Task: estimate the DFT-r2SCAN result for Sr5P3F in P63/mcm, No. 193.
Answer: non-SOC r2SCAN band gap 1.20 eV

Task: estimate the DFT-r2SCAN result for C13H14FIN2 in P-1, No. 2.
Answer: non-SOC r2SCAN band gap 3.35 eV

Q: What does DFT-r2SCAN give for C14H6CuN7 in C2221, No. 20?
A: The non-SOC r2SCAN band gap is 2.17 eV.

Q: What does DFT-r2SCAN give for Na2H2S in I4/mmm, No. 139?
A: The non-SOC r2SCAN band gap is 4.30 eV.

Q: What does DFT-r2SCAN give for CsCeF5 in P21/c, No. 14?
A: The non-SOC r2SCAN band gap is 2.74 eV.

Q: What does DFT-r2SCAN give for Cs2AgBiI6 in Fm-3m, No. 225?
A: The non-SOC r2SCAN band gap is 1.05 eV.

Q: What does DFT-r2SCAN give for Fr2KScI6 in Fm-3m?
A: The non-SOC r2SCAN band gap is 2.72 eV.

Task: estimate the DFT-r2SCAN result for Al2S3 in Cc, No. 9.
Answer: non-SOC r2SCAN band gap 3.43 eV
In experiments on Al2S3 (α, P61), the band gap is 4.1 eV (300 K).

Task: estimate the DFT-r2SCAN result for K4Y3ScO8 in R-3m, No. 166.
Answer: non-SOC r2SCAN band gap 4.36 eV

Q: What does DFT-r2SCAN give for RhSbP in P21/c, No. 14?
A: The non-SOC r2SCAN band gap is 0.54 eV.

Task: estimate the DFT-r2SCAN result for NaClF6 in C2/m.
Answer: non-SOC r2SCAN band gap 3.68 eV

Task: estimate the DFT-r2SCAN result for K2MoO4 in C2/m, No. 12.
Answer: non-SOC r2SCAN band gap 4.78 eV

Q: What does DFT-r2SCAN give for Bi2RhS4Cl in C2/m, No. 12?
A: The non-SOC r2SCAN band gap is 0.67 eV.

Q: What does DFT-r2SCAN give for C21H12OS2 in P2/c?
A: The non-SOC r2SCAN band gap is 0.87 eV.

Q: What does DFT-r2SCAN give for CaWO4 in Cmc21?
A: The non-SOC r2SCAN band gap is 2.71 eV.

Q: What does DFT-r2SCAN give for Ca4Si3O9(OH)2 in Ama2, No. 40?
A: The non-SOC r2SCAN band gap is 5.52 eV.